PET-OMAD-S (machine-learned potential) gives InAgHg₂Se₄ [No. 121] a bulk modulus of 51 GPa.
r2SCAN meta-GGA gives AgCu₃V₆ [No. 38] a mass density of 7.649 g cm⁻³, a mean nearest-neighbour distance of 2.544 Å, a lattice constant a of 4.294 Å, a lattice parameter b of 4.295 Å, a lattice parameter c of 14.22 Å and an average distance from Ag to its 13 nearest neighbors of 2.751 Å.
DFT (PBEsol) gives Sr6ZrO8 [Fm-3m] (+1.5% uniaxial strain along [111]) a volume of 17 A^3/atom.
DFT (PBEsol) gives AgNi [No. 166] a lowest zone-center optical phonon frequency (negative if imaginary) of 61.28 cm⁻¹.
vdW-DF-C09 predicts that Zn₄CdS₃Te₂ [No. 44] has a volume of 24 A^3/atom.
HSE06 hybrid DFT gives WNb₃Ta₂ [No. 8] a volume of 18 A^3/atom.
PET-MAD-S 1.6 (machine-learned potential) gives InLiS [No. 63] (remark: without LO-TO splitting) a top zone-centre optical mode of 291 cm⁻¹.
r2SCAN+rVV10 gives HRhS₂ [No. 31] ((010)-plane biaxial strain: +2%) a calculated electronic band gap of 0.5 eV.